low-density amorphous InGaZnO4 (5.53 g/cm³), Zn atom (bonded to 5 O; 3.07 Å from the defect) at interstitial H (charge -1; as a hydroxyl; nearest metals Zn at 2.3 Å, Zn at 2.4 Å, Ga at 3.0 Å, In at 3.0 Å and Zn at 3.0 Å) / r2SCAN (remark: such values missed their lab check; a learned potential made the glass; metals trap two of the electrons, and in HSE06 such forms are almost never as stable as charge +1; includes a lasting rearrangement of the glass) / quadrupole coupling C_Q of ⁶⁷Zn 21.9 MHz / field-gradient asymmetry η 0.57
amorphous oxide with a metal composition of In:Ga:Zn = 2:1:1, Zn atom (bonded to 4 O; 2.25 Å from the defect) at interstitial H (charge +1; as a hydroxyl; nearest metals Zn at 2.3 Å, Zn at 2.3 Å, In at 2.6 Å, Ga at 2.8 Å and In at 3.0 Å) / r2SCAN (remark: such values missed their lab check; a learned potential made the glass) / quadrupole coupling C_Q of ⁶⁷Zn -8.7 MHz / field-gradient asymmetry η 0.42
amorphous In-Ga-Zn oxide (In:Ga:Zn = 1:1:2), Zn atom (bonded to 3 O; to 4 O without the defect; 2.50 Å from the defect) at an O vacancy holding one H (charge +1; as H on metal; the missing O was bonded to 1 In and 3 Zn; nearest metals Zn at 1.8 Å, In at 2.1 Å, Zn at 2.3 Å, Zn at 2.5 Å and Zn at 3.6 Å) / r2SCAN (remark: such values missed their lab check; a learned potential made the glass) / quadrupole coupling C_Q of ⁶⁷Zn 48.0 MHz / field-gradient asymmetry η 0.48
amorphous oxide with a metal composition of In:Ga:Zn = 1:3:2, Zn atom (neighbours O at 1.96, 1.97 and 1.98 Å; H at 1.69 Å; nearest metal Ga at 3.27 Å; 1.69 Å from the defect) at interstitial H (charge -1; as H on metal; nearest metals Zn at 1.7 Å, Zn at 2.1 Å, Ga at 2.5 Å, In at 3.2 Å and Zn at 3.4 Å) / LAK on r2SCAN geometries (remark: such values missed their lab check; a learned potential made the glass; usually not the lowest form at this charge) / quadrupole coupling C_Q of ⁶⁷Zn 6.3 MHz / field-gradient asymmetry η 0.72
amorphous oxide with a metal composition of In:Ga:Zn = 1:1:4, Zn atom (bonded to 4 O at 1.87 to 2.13 Å) (the lower in coupling of 2 such), sample 2, generated by quenching, no defect introduced / HSE06 on r2SCAN geometries (remark: such values missed their lab check; a learned potential made the glass) / quadrupole coupling C_Q of ⁶⁷Zn -32.2 MHz
amorphous oxide with a metal composition of In:Ga:Zn = 1:3:6, Zn atom (bonded to 4 O; 3.68 Å from the defect) at interstitial H (charge +1; as a hydroxyl; nearest metals Zn at 2.4 Å, Ga at 2.5 Å, Zn at 2.6 Å, Zn at 2.8 Å and Zn at 2.9 Å) / LAK on r2SCAN geometries (remark: such values missed their lab check; a learned potential made the glass; the sign means little, as η is near 1) / quadrupole coupling C_Q of ⁶⁷Zn 24.8 MHz
amorphous oxide with a metal composition of In:Ga:Zn = 5:1:6, Zn atom (bonded to 3 O at 1.89 to 1.92 Å), sample 1, generated by quenching, no defect introduced / LAK on r2SCAN geometries (remark: such values missed their lab check; a learned potential made the glass) / quadrupole coupling C_Q of ⁶⁷Zn 51.0 MHz
amorphous oxide with a metal composition of In:Ga:Zn = 2:1:2, Zn atom (neighbours O at 1.97, 1.99 and 2.05 Å; H at 1.63 Å; nearest metal Zn at 2.85 Å; 1.63 Å from the defect) at an O vacancy holding two H (charge 0; as two H on metals; the missing O was bonded to 1 In, 1 Ga and 2 Zn; nearest metals Zn at 2.0 Å, Zn at 2.0 Å, Ga at 2.5 Å, In at 2.8 Å and Zn at 3.1 Å) / HSE06 on r2SCAN geometries (remark: such values missed their lab check; a learned potential made the glass; includes a lasting rearrangement of the glass) / quadrupole coupling C_Q of ⁶⁷Zn 27.1 MHz / field-gradient asymmetry η 0.30
non-crystalline In-Zn oxide of metal composition In:Zn = 2:1, Zn atom (bonded to 5 O at 2.01 to 2.20 Å), sample 2, generated by quenching, no defect introduced / r2SCAN with semicore states (remark: such values missed their lab check; a learned potential made the glass) / quadrupole coupling C_Q of ⁶⁷Zn -7.0 MHz
non-crystalline Ga-Zn oxide of metal composition Ga:Zn = 1:5, Zn atom (bonded to 4 O; to 3 O without the defect; 3.24 Å from the defect) at an O vacancy holding one H (charge +1; as H on metal; the missing O was bonded to 4 Zn; nearest metals Zn at 1.7 Å, Zn at 2.1 Å, Zn at 2.8 Å, Zn at 3.2 Å and Zn at 3.6 Å) / r2SCAN (remark: such values missed their lab check; a learned potential made the glass; includes a lasting rearrangement of the glass) / quadrupole coupling C_Q of ⁶⁷Zn -33.1 MHz / field-gradient asymmetry η 0.87
amorphous oxide with a metal composition of In:Ga:Zn = 3:1:2, Zn atom (bonded to 4 O; 2.32 Å from the defect) at an O vacancy (charge 0; the missing O was bonded to 1 In and 3 Zn; nearest metals In at 1.7 Å, Zn at 2.0 Å, Zn at 2.3 Å, Zn at 2.5 Å and Zn at 3.4 Å) / HSE06 on r2SCAN geometries (remark: such values missed their lab check; a learned potential made the glass; it may ionize in a larger cell) / quadrupole coupling C_Q of ⁶⁷Zn 34.3 MHz
non-crystalline In-Zn oxide of metal composition In:Zn = 1:3, Zn atom (bonded to 3 O; to 4 O without the defect; 2.70 Å from the defect) at interstitial H (charge -1; as a hydroxyl; nearest metals Zn at 2.3 Å, Zn at 2.4 Å, In at 2.7 Å, Zn at 2.7 Å and Zn at 2.8 Å) / HSE06 on r2SCAN geometries (remark: such values missed their lab check; a learned potential made the glass; it may ionize in a larger cell; metals trap two of the electrons, and in HSE06 such forms are almost never as stable as charge +1) / quadrupole coupling C_Q of ⁶⁷Zn 23.4 MHz
non-crystalline In-Zn oxide of metal composition In:Zn = 1:5, Zn atom (bonded to 4 O at 1.95 to 2.01 Å), sample 2, generated by quenching, no defect introduced / r2SCAN (remark: such values missed their lab check; a learned potential made the glass; the sign means little, as η is near 1) / quadrupole coupling C_Q of ⁶⁷Zn -17.5 MHz / field-gradient asymmetry η 0.90
non-crystalline Ga-Zn oxide of metal composition Ga:Zn = 1:2, Zn atom (bonded to 4 O at 1.96 to 2.03 Å), sample 2, generated by quenching, no defect introduced / r2SCAN (remark: such values missed their lab check; a learned potential made the glass) / quadrupole coupling C_Q of ⁶⁷Zn -14.2 MHz / field-gradient asymmetry η 0.66
amorphous oxide with a metal composition of In:Ga:Zn = 2:2:1, Zn atom (bonded to 5 O at 1.97 to 2.30 Å), sample 4, generated by quenching, no defect introduced / LAK on r2SCAN geometries (remark: such values missed their lab check; a learned potential made the glass) / quadrupole coupling C_Q of ⁶⁷Zn 18.5 MHz
amorphous In-Ga-Zn oxide (In:Ga:Zn = 2:1:3), Zn atom (bonded to 4 O at 1.92 to 2.07 Å) (the highest in coupling of 3 such), defect-free, quenched sample 2 / r2SCAN with semicore states (remark: such values missed their lab check; a learned potential made the glass) / quadrupole coupling C_Q of ⁶⁷Zn 25.2 MHz
non-crystalline Ga-Zn oxide of metal composition Ga:Zn = 1:1, Zn atom (bonded to 5 O; to 4 O without the defect; 3.53 Å from the defect) at interstitial H (charge -1; as a hydroxyl; nearest metals Zn at 2.5 Å, Ga at 2.6 Å, Zn at 2.6 Å, Zn at 2.6 Å and Zn at 2.6 Å) / HSE06 on r2SCAN geometries (remark: such values missed their lab check; a learned potential made the glass; it may ionize in a larger cell; metals trap two of the electrons, and in HSE06 such forms are almost never as stable as charge +1; includes a lasting rearrangement of the glass) / quadrupole coupling C_Q of ⁶⁷Zn 14.6 MHz
amorphous In-Zn oxide (In:Zn = 1:1), Zn atom (bonded to 4 O; 3.67 Å from the defect) at an O vacancy (charge +2; the missing O was bonded to 4 In; nearest metals In at 2.3 Å, In at 2.3 Å, In at 2.3 Å, In at 2.5 Å and In at 3.3 Å) / r2SCAN (remark: such values missed their lab check; a learned potential made the glass; the structure isn't a minimum in HSE06; includes a lasting rearrangement of the glass; the sign means little, as η is near 1) / quadrupole coupling C_Q of ⁶⁷Zn 12.1 MHz / field-gradient asymmetry η 0.96
amorphous oxide with a metal composition of In:Ga:Zn = 1:2:1, Zn atom (bonded to 4 O; to 5 O without the defect; 2.47 Å from the defect) at an O vacancy (charge 0; the missing O was bonded to 1 In, 2 Ga and 1 Zn; nearest metals Ga at 1.6 Å, In at 1.7 Å, Ga at 2.1 Å, Zn at 2.5 Å and Zn at 3.6 Å) / LAK on r2SCAN geometries (remark: such values missed their lab check; a learned potential made the glass) / quadrupole coupling C_Q of ⁶⁷Zn 25.6 MHz
non-crystalline In-Zn oxide of metal composition In:Zn = 1:2, Zn atom (bonded to 3 O at 1.94 to 1.95 Å), sample 2, generated by quenching, no defect introduced / LAK on r2SCAN geometries (remark: such values missed their lab check; a learned potential made the glass) / quadrupole coupling C_Q of ⁶⁷Zn 49.1 MHz
amorphous Ga-Zn oxide (Ga:Zn = 5:1), Zn atom (bonded to 4 O; 3.28 Å from the defect) at interstitial H (charge -1; as H on metal; nearest metals Ga at 1.5 Å, Ga at 2.0 Å, Ga at 3.2 Å, Zn at 3.3 Å and Ga at 3.6 Å) / HSE06 on r2SCAN geometries (remark: such values missed their lab check; a learned potential made the glass; usually not the lowest form at this charge; includes a lasting rearrangement of the glass) / quadrupole coupling C_Q of ⁶⁷Zn -14.1 MHz